crystal  space group  functional  remark  mixing energy relative to In2Ga2AsSb3 and In2Ga2PSb3 in the Cm structure [meV/atom]
triclinic In6Ga6AsP2Sb9  P1  LDA  doubtful: it includes the strain energy of another functional's geometry  -0.114